We ran DFT-PBEsol on VWMoSe6 (P3m1) and found that its net spin moment is 0.00 μB/atom. When CrB$_{2}$ (No. 65) (spins parallel) is calculated with DFT (r2SCAN), the net spin moment is 0.64 μB/atom. We ran DFT (LDA) on SrMnCl$_{4}$ (No. 10) (spins up-up-down) and found that its net spin moment is 0.28 μB/atom. When FeCo$_{4}$Ni$_{8}$ (No. 12) (at 2 GPa) is calculated with DFT-PBEsol, the net spin moment is 1.10 μB/atom. We ran DFT-PBEsol on Ti$_{2}$Mn$_{2}$VNiAl$_{2}$ (No. 115) (remark: doubtful) and found that its net spin moment is 0.01 μB/atom. We ran DFT-PBEsol on ZrV$_{2}$CrC$_{4}$ (No. 160) (on the lattice of ZrNb2CrC4) and found that its net spin moment is 0.22 μB/atom. When NbMn$_{2}$Ga (No. 225) (spins ferromagnetic) is calculated with DFT (r2SCAN), the net spin moment is 1.38 μB/atom. When K3MnCl5 (I4/mcm) (spins ferromagnetic) is calculated with DFT-PBEsol, the net spin moment is 0.56 μB/atom. We ran optPBE-vdW on Fe$_{2}$Ni$_{9}$As (No. 123) and found that its net spin moment is 0.86 μB/atom. We ran DFT (r2SCAN) on Fe$_{3}$CoPtNi$_{7}$ (No. 47) (-1% biaxial strain in the (001) plane) and found that its net spin moment is 1.36 μB/atom. We ran DFT-PBEsol on Fe$_{3}$Pd$_{3}$Pt$_{2}$Ni$_{2}$ (No. 6) and found that its net spin moment is 1.17 μB/atom. We ran DFT-PBEsol on LuNi$_{5}$ (No. 191) and found that its net spin moment is 0.22 μB/atom. When Li$_{14}$Mn$_{2}$O$_{9}$ (No. 147) is calculated with PBEsol+SOC, the net spin moment is 0.40 μB/atom. We ran DFT-PBEsol on FeCo$_{3}$Zn$_{4}$ (No. 123) (+1.5% biaxial strain in the (001) plane) and found that its net spin moment is 0.66 μB/atom. When Mn$_{3}$FePd$_{2}$Ni$_{6}$ (No. 25) is calculated with DFT-PBEsol, the net spin moment is 1.37 μB/atom. When AgCo$_{8}$ (No. 139) is calculated with AM05, the net spin moment is 1.46 μB/atom.